Computed values

1. SiBr$_3$(ads) → SiBr$_2$(ads) + Br(ads) on the W(110) surface: harmonic transition-state theory on r²SCAN+rVV10//rev-vdW-DF2 (remark: the same calculation in rev-vdW-DF2 missed its lab check on barriers; a reactant or product has no intact minimum; further bonds break past the saddle) log10 of the forward rate constant in s⁻¹ (200 °C) 12.3, log10 of the forward rate constant in s⁻¹ (300 °C) 12.3, log10 of the forward rate constant in s⁻¹ (400 °C) 12.3
2. the gas-phase dissociative electron attachment e⁻ + GeMe3(OCH2CF3) → GeMe3⁻ + OCH2CF3: B2GP-PLYP-D3(BJ)//ωB97X-D3(BJ) (remark: not checked against measurements) thermochemical threshold energy at 0 K 3.09 eV
3. Zn + Ag system (two neutral atoms in free space), lowest potential curve found, separated-atom asymptote set to zero: scalar-relativistic Hartree-Fock (remark: not checked against measurements) interaction energy (0.3 Å apart) 8825.0 eV, interaction energy (0.35 Å apart) 5914.9 eV, interaction energy (0.4 Å apart) 4116.2 eV, interaction energy (0.45 Å apart) 2974.6 eV, interaction energy (0.5 Å apart) 2135.6 eV, interaction energy (0.6 Å apart) 1121.4 eV
4. Zr2Ni2Sn in P4/mbm, r2SCAN structure: HSE product ρλ of resistivity and mean free path (constant mean free path, along a) 47.1 ×10⁻¹⁶ Ω m², product ρλ of resistivity and mean free path (constant mean free path, along c) 8.06 ×10⁻¹⁶ Ω m², product ρλ of resistivity and mean free path (constant mean free path, from the conductivity's mean over directions) 18.0 ×10⁻¹⁶ Ω m²